Calculated properties

TASK predicts that V_O near the a-SiO$_2$/β-Ga$_2$O$_3$(010) interface (interface 1, depth 3.1 Å into a-SiO$_2$, 2 silicon neighbors) (remark: one site in one model; a nearby site is lower; a lower state of another sort isn't counted; the same calculation in HSE06 missed its lab check) has a (+2/0) defect level above E$_V$ of β-Ga$_2$O$_3$ of 1.27 eV.
TASK predicts that N on O's site with added H near the interface of amorphous Al2O3 on β-Ga2O3(-201) (3.3 Å deep, β-Ga$_2$O$_3$ side of interface 1) (remark: one site in one model; the passivant doesn't stay bonded at the defect; includes a wider rearrangement of the stack; an unsure charge correction; the same calculation in HSE06 missed its lab check) has a (+5/+3) defect level above E$_V$ of β-Ga$_2$O$_3$ of 0.27 eV.